Mercury at the germanium position in argutite (germanium dioxide) (charge +1, spin 1/2, about D2h symmetry, nucleus: Ge with 6 O at 1.84 to 1.92 Å, 2.96 Å from the atom with the most spin, mean of 2 alike) was studied in r²SCAN on HSE06 geometries (remark: the isotropic part lacks core polarization), where its isotropic ⁷³Ge hyperfine constant equals 2.46 MHz and its anisotropic ⁷³Ge hyperfine coupling constant b (A∥ = a + 2b) equals -0.04 MHz.
an unsupported (-111) nanosheet comprising 6 cationic layers of m-Hf0.5Zr0.5O2 (P21/c) (Hf and Zr in alternate planes, with 2 H2O taken up on each face, doped with 1 Si for Hf per 44 Å² cell, dopants in the second cation layer at the face with the higher vacuum level before doping) was studied in PBEsol on r²SCAN+rVV10 geometries (remark: not checked against measurements; sensitive to the arrangement of H), where its change with doping in E_vac(high) − E_vac(low), with high and low denoting the faces as ranked before doping equals -0.63 eV.